Computed values

With DFT (r2SCAN), we obtain for the yttrium palladium aluminum germanide Y₂Pd₄AlGe₃ (space group P4̄m2) a bandwidth of hyperbolic dispersion of 0.00 eV and a mean interband ε″ (800–2500 nm) of 29.
With DFT (r2SCAN), we obtain for the Au-Hf-Al compound Au₂HfAl (space group P6₃/mmc) an unscreened free-electron (Drude) plasma energy of 3.74 eV, a minimum principal-axis bare plasma energy ħω_p,min of 3.33 eV, a ħω of the lowest plasmon of 13.31 eV, an α_s (opaque sample) of 49 %, a VLT (10 nm film) of 26 % and a bandwidth of hyperbolic dispersion of 0.00 eV.
Calculations on Y₃GeTe₂ (space group C2/m) with r2SCAN+rVV10 yield an interband ε_2 at 3 eV of 6.9 and an interband ε_2 at 5 eV of 9.9.
Calculations on C₇H₃Li₂NO₄ (space group C2/c) with r2SCAN+rVV10 yield an electron occupation of the 1s subshell per hydrogen atom of 0.7 and a mean energy of the filled hydrogen 1s states measured from the valence band edge of -5.70 eV.